First-principles data

## ThSn2N (P4/nmm)
r2SCAN+rVV10 results
plasma frequency maximized over polarization directions: 7.38 eV
difference between the maximum and minimum plasma frequencies: 6.55 eV